{"formula": "PtCuAl", "sg": "F-43m", "case": "(110) surface, 10.2 Å film", "xc": "DFT-r2SCAN", "γ_surf [J m-2]": 1.31}
{"formula": "Ge2 Y1 Zn2", "sg": "Cmcm, no. 63", "case": "(001) facet, 7.9 Å film", "xc": "DFT-HSE06", "remark": "doubtful: it includes the strain energy of another functional's geometry", "γ_surf [J m-2]": 1.09}